First-principles data

compound; case; theory; remark; Bader charge of Ir (ground state) [e]; Bader charge of Ir (with the core hole, counting its charge) [e]
clean Ir(111); "surface Ir atom (bonded to 9 Ir, and to Cl and Mo of the adsorbate; 0.1 Å above the adsorbate-free surface's top heavy atom; one of 2 alike) beside intact adsorbed MoCl5, adsorbate coverage of 0.98 per nm²"; r2SCAN on r2SCAN+rVV10 geometries; may be in another magnetic state; 0.01; -0.14